Computed values

DFT (PBE) gives the (010) surface of Co4Pd (space group Immm) (3.5 Å thick) a magnetization M of 1.57 μ_B/atom.
DFT (PBEsol) predicts that the (001) surface of ferrite (Fe) (14.2 Å thick) has a magnetization M of 2.41 μ_B/atom.
DFT-LDA gives Fe3Co (space group Cmmm) a magnetization M of 2.23 μ_B/atom. Experimentally, Fe3Co (phase not stated) has a saturation moment per atom of 2.5 μB (approximate peak value of Fe-Co alloys near this composition).
vdW-DF2 predicts that the (010) surface of TiVO4 (space group Cmmm) (6.6 Å film) has a magnetization M of 0.17 μ_B/atom.